Computed values

Crystal; Space group; Case; Method; Margin from the conduction edge up to the lowest empty d level by G0W0 from r2SCAN+U with spin-orbit coupling [eV]
tetragonal CuCr₂O₄; I4₁/amd; start: r²SCAN+U; spin-polarised G0W0@r2SCAN+U (with r2SCAN+U's spin-orbit coupling added); 0.00